Calculated properties

## nitrogen vacancy near the Si3N4/Si(111) interface, at a depth of 2.4 Å in amorphous Si3N4 from interface 1, 3-fold coordinated by Si
HSE results
remark: one site in one model; this method missed its lab check
Fermi-contact term A_iso for Si-29, atom of highest spin density, q = 0: -690.7 MHz